First-principles data

compound	space group	case	theory	remark	result
SiClI2* → SiClI* + I* on the Si-terminated tetragonal WSi2(112) surface	-	-	optB88-vdW//rev-vdW-DF2	the same calculation in rev-vdW-DF2 missed its lab check	activation energy from the adsorbed reactant 0.13 eV
bare W(110)	-	reaction [S]* + Mo(NtBu)2(NMe2)2 → NMe2* + [S]Mo(NtBu)2(NMe2)* (Mo(NtBu)2(NMe2)2 = bis(tert-butylimido)bis(dimethylamido)molybdenum) at a full inhibitor layer of butanethiol (bound by BuSH → C4H9* + S* + ½ H2; 2.7 per nm²), 1.48 nm² cell	optB88-vdW//r2SCAN+rVV10	not checked against measurements	reaction energy from the separated reactants to the adsorbed products 0.10 eV
gaseous P2	-	name: diphosphorus	ωB97M-V//ωB97X-D3(BJ)	-	P(3p) character of the hole left by vertical ionisation 96 %; rms radius of the hole orbital for vertical ionization 1.5 angstrom
SiHF* → SiH* + F* step on the Si-terminated RhSi(011) slab (MnP prototype, axes b < a < c)	-	-	RPBE//rev-vdW-DF2	not checked against measurements	surface reaction energy ΔE, each adsorbate in its own cell -0.17 eV
CHNH2* dissociation into CNH2* and H* on the Si-terminated C49-TiSi2(021) surface (a < c < b)	-	-	harmonic transition-state theory on optB88-vdW//rev-vdW-DF2	the same calculation in rev-vdW-DF2 missed its lab check on barriers	log10 of the forward rate constant in s⁻¹ at 200 °C 5.0; log10 of the forward rate constant in s⁻¹ at 300 °C 6.4; log10 of the forward rate constant in s⁻¹ at 400 °C 7.4; log10 of the reverse rate constant in s⁻¹ at 300 °C, per site at unit coverages 6.7
CH2NH2 adsorbed on Ru(0001)	-	-	rev-vdW-DF2	-	shortest C-Ru distance (adsorbate C, surface Ru) 2.17 angstrom; shortest N-Ru distance (adsorbate N, surface Ru) 2.16 angstrom; longest carbon-hydrogen bond length in the adsorbate 1.14 angstrom; carbon–nitrogen bond length in the adsorbate 1.48 angstrom; longest nitrogen-hydrogen bond length in the adsorbate 1.03 angstrom
gas-phase reaction Al(C2H5)2(EtCp) → Al(C2H5)(EtCp) + C2H5	-	-	rev-vdW-DF2//PBE0-D3(BJ)	not checked against measurements	enthalpy change for the reaction at 298 K 277.6 kJ/mol
orthorhombic nickel monosilicide (NiSi)	Pnma	silicon interstitial (Si_i)	r2SCAN + transition-state theory with r2SCAN vibrations	this method missed its lab check on diffusion in compounds; its lowest form is Si on Ni's site plus Ni interstitial	log10(D_defect,a / cm² s⁻¹) at 300 °C -15.9
polar Pca2₁ ZrO2 with cation-site fractions of 3.12% Sr and 3.12% Mo	-	0 GPa, Zr30SrMoO64 quasirandom supercell, single configuration	r2SCAN+rVV10	not checked against measurements	lattice constant a 5.286 angstrom; unit-cell parameter b 5.074 angstrom; c 5.099 angstrom
hydroxylated HfO2 (monoclinic) (-111), 2.3 terminal + 2.3 bridging OH/nm^2	-	reaction O-Hf(NEtMe)3* + O3 → O-Hf(NEtMe)2(NMeCHMe-OOOH)* (oxidant's insertion; following O-H* + Hf(NEtMe)4 → O-Hf(NEtMe)3* + HNEtMe; the grafted Hf is bonded to two O of the surface), 1.31 nm² slab cell	HSE06-D3(BJ)//r2SCAN+rVV10	not checked against measurements	E_rxn (product vs. separated reactants) -2.60 eV; reaction energy ΔE, separated reactants → product, at the most favorable site found -2.92 eV
fluorine interstitial in a-InGaZnO4	-	charge -1, as a fluoride ion, with F bonded to Zn at 1.98 Å, In at 2.23 Å, Zn at 2.36 Å, Zn at 2.39 Å	r2SCAN	a learned potential made the glass	wavenumber of the highest harmonic normal mode of the defect in a frozen host 374 1/cm; net Bader charge of that fluorine atom -0.80 e
single Ta adatom on a free-standing pristine 1T-PtS2 monolayer	-	where the adatom comes to rest	r2SCAN+rVV10	-	Bader charge of Ta 2.08 e; minimum Ta–S separation 2.31 angstrom; minimum Ta–Pt separation 2.51 angstrom
non-crystalline SiO2 with 4.1 surface OH per nm²	-	reaction O-SiH2(NEt2)* → O-SiH3* + EtN=CHMe (β-hydride elimination; following O-H* + SiH2(NEt2)2 → O-SiH2(NEt2)* + HNEt2; the grafted Si is bonded to one O of the surface), 1.45 nm² slab cell	r2SCAN+rVV10	one patch of a glass that a learned potential made	interatomic distance of the newly created Si-H bond in the reaction product 1.48 angstrom
AlN(0001) with NH2 on three of every four top Al atoms and NH3 on the fourth, with adsorbed N2	-	non-dissociative adsorption, θ = 1.00 nm⁻²	r2SCAN+rVV10	not checked against measurements; the slab has an unscreened polarization field	adsorption energy, negative when adsorption is favourable -0.11 eV
cubic Y2O3	Ia-3	vacancy of O next to a vacancy of O, charge -1, spin 1/2, about C2 symmetry, nucleus: Y with 6 O at 2.24 to 2.38 Å, 3.95 Å from the atom with the most spin, mean of 2 alike	HSE06	hardly checked against measurements for such a metal; the orbital term is left out, and may be large; the isotropic part lacks core polarization	⁸⁹Y isotropic hyperfine coupling constant -3.25 MHz; Y-89 axial HFCC b (A∥ = a_iso + 2b) -1.10 MHz
hydroxylated monoclinic ZrO2(-111), with 4.5 bridging OH per nm²	-	reaction OH* + CF3COOH → O2CCF3* + H2O (surface group's replacement), 1.33 nm² cell	rev-vdW-DF2//r2SCAN+rVV10	not checked against measurements; a more strongly bound state lies off this path	E_ads before reaction (negative = bound) -1.12 eV
gas-phase reaction Co(thd)2 → Co(thd) + thd	-	thd: 2,2,6,6-tetramethyl-3,5-heptanedionato	ωB97M-V//PBE0-D3(BJ)	not checked against measurements	ΔH_diss(298 K) of the bond 454.2 kJ/mol; G(products) − G(reactants) at 298 K and 1 bar 386 kJ/mol; G(products) − G(reactants) at 500 K and 1 bar 337 kJ/mol; G(products) − G(reactants) at 700 K and 1 bar 288 kJ/mol
cubic gallium arsenide	-	phosphorus-for-gallium substitution (P_Ga), lowest-energy configuration for each charge state	HSE06	the same atoms are lower as another defect	change in defect formation energy at -1.5% volumetric strain under hydrostatic deformation, charge state 0 -9 meV; change in defect formation energy at +1.5% volumetric strain under hydrostatic deformation, charge state 0 4 meV; ΔE_f at -2% biaxial strain in the (001) plane, lowest-energy defect orientation, q = 0 -27 meV; ΔE_f at +2% biaxial strain in the (001) plane, lowest-energy defect orientation, q = 0 -5 meV; ΔE_form (-1% strain, uniaxial stress ∥ [110], q = 0, most stable orientation) -32 meV; ΔE_form (+1% strain, uniaxial stress ∥ [110], q = 0, most stable orientation) -28 meV
cubic iridium (Ir)	Fm-3m	interstitial hydrogen paired with off-centre substitutional oxygen on the iridium site, supercell of 108 sites, d(H–O) = 2.38 Å, no host neighbors in common, CN(H–Ir) = 3, CN(O–Ir) = 3	r2SCAN	-	distance of the oxygen atom from its nominal lattice position 1.11 angstrom
the aqueous cleavage of the Ge-Ge bond of GeH2F-GeH3 (a cluster model of germanium) by water	-	3 further explicit waters, in pure water, associative path	ωB97M-V/C-PCM//B3LYP-D4	this method missed its lab check; the change with temperature is unreliable; ωB97M-V's barriers for Ge and SiGe are far above those from measured etch rates	base-10 logarithm of the per-bond Eyring rate (s⁻¹) in neat water at 80 °C -12.6; base-10 logarithm of the per-bond Eyring rate (s⁻¹) in neat water at 160 °C -9.4
clean Mo(110) surface after uptake of 10.7 S atoms/nm²	-	reaction S(g) → S(surface), lateral cell area of 0.84 nm²	rev-vdW-DF2//r2SCAN+rVV10	r2SCAN+rVV10 missed its lab check	integral reaction energy at this coverage, averaged from zero coverage -5.57 eV
SiGe (F-43m) with Bi replacing 3.12% of the Si atoms (7.3×10²⁰ cm⁻³)	-	ordered alloy, periodically repeated neutral dopants, lattice constants fixed at the undoped r2SCAN values, no SOC	r2SCAN	the same calculation in HSE06 missed its lab check	theoretical band-gap change ΔE_g for jellium electron doping of the pure host to the same carrier concentration -0.008 eV; m*_opt (undoped host + jellium, same electron concentration) 0.369 m₀; unscreened plasma energy ħω_p of the undoped host at the same electron density in jellium 1.65 eV
TS1 for cleavage of the Si–N bond of Si(NH2)2F–NHSiH3 (silicon nitride cluster model) by aqueous H3PO4	-	2 further explicit waters, etchant at 1 mol/L, associative path; at this point: Si-O forms	ωB97M-V/SMD//B3LYP-D4	-	Wiberg bond order (WBO) of the silicon–nitrogen bond to the leaving group 0.83; net atomic charge of the silicon centre from intrinsic atomic orbitals 1.89 e; IAO partial charge of the leaving nitrogen atom -1.20 e; Wiberg bond order (WBO) of the forming silicon–oxygen bond 0.06
bare W(110) versus amorphous Si3N4 with 4.3 NH2 and 4.3 NH per nm²	-	initial uptake of MoCl5 after the inhibitor butyl(dimethylamino)dimethylsilane (100 Pa; a full layer wherever it stays), precursor pressure of 10 Pa	transition-state theory on rev-vdW-DF2//r2SCAN+rVV10 (no better than guessing on published processes)	this method missed its lab check on sticking probabilities; first steps on ideal surfaces, not a film's selectivity; one patch of a glass that a learned potential made; the slab has a lower form; this approach missed its lab check on selectivity; uptake on Si3N4 may be too high; uptake on W(110) is rough	log10 of the relative uptake rate on W(110) versus Si3N4 at 250 °C 0.0; log10 of the relative uptake rate on W(110) versus Si3N4 at 400 °C 0.5